First-principles data

With r2SCAN+rVV10, we obtain for LiLaSb2 in P4/nmm an E_f of -1.06 eV atom⁻¹.